First-principles data

Ba2Ga5Sn3 (P-4m2, tetragonal) by r2SCAN meta-GGA -> average Ba Bader charge 1.27 e, average Ga Bader charge -0.30 e, average Sn Bader charge -0.35 e
Mg5Sn6Y4 (Cmc21, orthorhombic) by r2SCAN meta-GGA -> average Y Bader charge 1.61 e, average Mg Bader charge 1.49 e, average Sn Bader charge -2.31 e
UTiO5 (C2/c) by r2SCAN meta-GGA -> average U Bader charge 3.07 e, average Ti Bader charge 2.38 e, average O Bader charge -1.09 e
Ag5Cu2Pd5 (C2/m, monoclinic) by r2SCAN meta-GGA -> average Pd Bader charge -0.18 e, average Cu Bader charge 0.25 e, average Ag Bader charge 0.08 e
CSe3Y4 (I4/mmm, tetragonal) by r2SCAN meta-GGA -> average Y Bader charge 1.75 e, average C Bader charge -2.31 e, average Se Bader charge -1.57 e
As2CaNiRh (P4/nmm, tetragonal) by r2SCAN meta-GGA -> average Ca Bader charge 1.42 e, average Ni Bader charge -0.19 e, average Rh Bader charge -0.36 e, average As Bader charge -0.43 e
As2Se3SnY6 (C2/m, monoclinic) by r2SCAN+rVV10 -> average Y Bader charge 1.75 e, average Sn Bader charge -1.95 e, average As Bader charge -1.96 e, average Se Bader charge -1.54 e
Co3CuY3 (Cmcm, orthorhombic) by r2SCAN meta-GGA -> average Y Bader charge 1.46 e, average Co Bader charge -1.20 e, average Cu Bader charge -0.78 e
Ge2Nb8PdSb4 (I-42m, tetragonal) by r2SCAN meta-GGA -> average Nb Bader charge 0.74 e, average Pd Bader charge -0.50 e, average Ge Bader charge -1.06 e, average Sb Bader charge -0.82 e
As4Fe4HfTi2 (Pm, monoclinic) by r2SCAN meta-GGA -> average Hf Bader charge 1.57 e, average Ti Bader charge 1.36 e, average Fe Bader charge 0.15 e, average As Bader charge -1.22 e
CdCoO6Pu (P-31c, trigonal) by r2SCAN+U -> average Cd Bader charge 1.46 e, average Co Bader charge 1.52 e, average Pu Bader charge 2.74 e, average O Bader charge -0.95 e
La3Sb2Te (P-3m1, trigonal) by r2SCAN+rVV10 -> average La Bader charge 1.57 e, average Sb Bader charge -1.67 e, average Te Bader charge -1.38 e
Br8H2KU (P-1, triclinic) by r2SCAN+rVV10 -> average K Bader charge 0.87 e, average U Bader charge 2.27 e, average H Bader charge 0.20 e, average Br Bader charge -0.44 e
HfIn (C2/m, monoclinic) by r2SCAN meta-GGA -> average Hf Bader charge 0.70 e, average In Bader charge -0.70 e
KLa2O6Ta (C2/m, monoclinic) by r2SCAN meta-GGA -> average K Bader charge 0.84 e, average La Bader charge 2.16 e, average Ta Bader charge 2.84 e, average O Bader charge -1.34 e
GeNi5Sc6 (Immm, orthorhombic) by r2SCAN meta-GGA -> average Sc Bader charge 1.49 e, average Ni Bader charge -1.47 e, average Ge Bader charge -1.60 e
CuHg2F8 (C2/m) by r2SCAN meta-GGA -> average Cu Bader charge 1.79 e, average Hg Bader charge 1.51 e, average F Bader charge -0.60 e
Pd7Sb2Sn (I4/mmm, tetragonal) by r2SCAN meta-GGA -> average Pd Bader charge -0.28 e, average Sn Bader charge 0.84 e, average Sb Bader charge 0.57 e
Ni8Ir2Ge (C2/m) by r2SCAN meta-GGA -> average Ni Bader charge 0.08 e, average Ir Bader charge -0.39 e, average Ge Bader charge 0.17 e
Cs3F9Hg2 (P-3m1, trigonal) by r2SCAN meta-GGA -> average Cs Bader charge 0.93 e, average Hg Bader charge 1.54 e, average F Bader charge -0.65 e
Mo4Mn3 (P6/mmm) by r2SCAN meta-GGA -> average Mo Bader charge 0.05 e, average Mn Bader charge -0.06 e
Fr2PoS2Sn (C2/m, monoclinic) by r2SCAN+rVV10 -> average Fr Bader charge 0.80 e, average Sn Bader charge 1.24 e, average Po Bader charge -0.69 e, average S Bader charge -1.07 e
Al6Mn6Sc (Imm2, orthorhombic) by r2SCAN meta-GGA -> average Sc Bader charge 1.53 e, average Mn Bader charge -0.68 e, average Al Bader charge 0.42 e
Br6Rb2Tc (Fm-3m, cubic) by r2SCAN+rVV10 -> average Rb Bader charge 0.87 e, average Tc Bader charge 1.43 e, average Br Bader charge -0.53 e
C12H14BrCuN2 (P-1, triclinic) by r2SCAN+rVV10 -> average N Bader charge -1.32 e, average H Bader charge 0.06 e, average Cu Bader charge 0.61 e, average C Bader charge 0.15 e, average Br Bader charge -0.70 e
CuTa2 (I4/mmm, tetragonal) by r2SCAN meta-GGA -> average Ta Bader charge 0.36 e, average Cu Bader charge -0.72 e
rhombohedral europium oxyfluoride by r2SCAN meta-GGA -> average Eu Bader charge 2.14 e, average O Bader charge -1.32 e, average F Bader charge -0.82 e
lanthanum ferrite (LaFeO3) (P4mm, tetragonal) by r2SCAN+U -> average La Bader charge 2.17 e, average Fe Bader charge 1.89 e, average O Bader charge -1.36 e
In9Ir4La11 (Cmmm, orthorhombic) by r2SCAN meta-GGA -> average La Bader charge 1.29 e, average Ir Bader charge -1.69 e, average In Bader charge -0.83 e
HgNa (Cmcm, orthorhombic) by r2SCAN meta-GGA -> average Na Bader charge 0.78 e, average Hg Bader charge -0.78 e
Cr3F9Rb (P6/mmm, hexagonal) by r2SCAN+U -> average Rb Bader charge 0.94 e, average Cr Bader charge 1.95 e, average F Bader charge -0.76 e
cesium hexachloroplumbate(IV) (Cs2PbCl6) (Fm-3m, cubic) by r2SCAN+rVV10 -> average Cs Bader charge 0.88 e, average Pb Bader charge 1.74 e, average Cl Bader charge -0.58 e